Computed values

When a single Mo adatom on Cu(111) with W in a quarter of its top layer is calculated with PBEsol (remark: not checked against measurements; the adatom is metastable, as it's lower once it enters or rearranges the surface; it may sink or react before it hops; functionals disagree on its spin; the added element's arrangement is assumed), the activation energy for adatom hopping along the easiest direction is 0.532 eV and the surface exchange barrier is 0.678 eV.
When a single Ru adatom on W(110) with Mn in a quarter of its top layer is calculated with PBEsol (remark: not checked against measurements; the added element's arrangement is assumed), the activation energy for adatom hopping along the easiest direction is 0.921 eV.
We ran PBEsol on a single Ru adatom on Mo(110) with Ag in a quarter of its top layer (remark: not checked against measurements; the adatom is metastable, as it's lower once it enters or rearranges the surface; the added element's arrangement is assumed) and found that its activation energy for adatom hopping along the easiest direction is 1.779 eV and its surface exchange barrier is 1.471 eV.
When a single Cu adatom on Ta(110) with Ag in a quarter of its top layer is calculated with r²SCAN+rVV10 (remark: not checked against measurements; the added element's arrangement is assumed), the activation energy for adatom hopping along the easiest direction is 0.590 eV and the surface exchange barrier is 0.827 eV.
When a single Co adatom on Ru(0001) with Ta in a quarter of its top layer is calculated with r²SCAN+rVV10 (remark: not checked against measurements; the added element's arrangement is assumed), the activation energy for adatom hopping along the easiest direction is 0.554 eV.
When an Ir monomer on Ir(111) is calculated with RPBE (remark: the same calculation in r2SCAN+rVV10 missed its lab check on barriers), the activation energy for adatom hopping along the easiest direction is 0.367 eV.